{"formula": "Rb2NaAlF6:Cr³⁺ at 8 GPa", "xc": "VASP and PySCF (embedded CASSCF)", "⁴A_2 → ²E transition energy [eV]": 2.440, "Stokes shift energy of the ⁴T_2 level [eV]": 0.281, "emission energy [eV]": 1.701}
{"formula": "Cs2KAlCl6 doped with trivalent chromium at an applied pressure of 8 GPa", "xc": "Our DFT code and PySCF (cRPA)", "⁴A_2 → ²E transition energy [eV]": 1.179, "Stokes shift energy of the ⁴T_2 level [eV]": 0.164, "emission energy [eV]": 1.179}
{"formula": "Rb2LiScCl6:Cr³⁺", "xc": "VASP and PySCF (embedded CASSCF)", "⁴A_2 → ²E transition energy [eV]": 2.371, "⁴A_2g → ⁴T_2g absorption peak [eV]": 1.496, "emission energy [eV]": 1.175}
{"formula": "Cs2NaYF6:Cr³⁺ at 6 GPa", "xc": "VASP and PySCF (embedded CASSCF)", "⁴A_2 → ²E transition energy [eV]": 2.442, "⁴A_2g → ⁴T_2g absorption peak [eV]": 1.797, "emission energy [eV]": 1.462}
{"formula": "Cs2NaInF6:Cr³⁺", "xc": "embedded-cluster CASCI(3,5) on r2SCAN orbitals", "⁴A_2 → ²E transition energy [eV]": 1.960, "⁴A_2g → ⁴T_2g absorption peak [eV]": 1.693, "emission energy [eV]": 1.319}
{"formula": "Cs2KScF6 doped with trivalent chromium at an applied pressure of 7 GPa", "xc": "VASP and PySCF (embedded CASSCF)", "⁴A_2 → ²E transition energy [eV]": 2.444, "⁴A_2g → ⁴T_2g absorption peak [eV]": 1.890, "Stokes shift energy of the ⁴T_2 level [eV]": 0.300, "emission energy [eV]": 1.591}